Computed values

compound & symmetry & case & functional & remark & result \\
\hline
Mo4TaTi3 & Pmm2 & - & PET-OMAD-S (machine-learned potential) & doubtful: the cell is unstable against strain in DFT & Hill shear modulus 52.02 GPa; VRH Young's modulus 142.8 GPa; Hill-averaged Poisson ratio 0.372; longitudinal wave velocity of the polycrystalline aggregate 5.257 km s⁻¹; isotropic aggregate VS 2.374 km s⁻¹; Debye temperature from elastic constants 316.8 K \\
zirconium silicate & I41/amd & +2% biaxial strain in the (110) plane & DFT-LDA & - & theoretical Eg (direct) 4.756 eV \\
Heusler AlPd2Zr & - & +3% biaxial strain in the (001) plane, other dimensions held & MACE-MPA-0 (machine-learned potential) & - & lowest optical phonon frequency at Γ (imaginary shown as negative) 69.76 1/cm \\
Ti2WAl3 & R-3m & - & SevenNet-l3i5 (machine-learned potential) & without LO-TO splitting & ω_max(Γ) 579 1/cm \\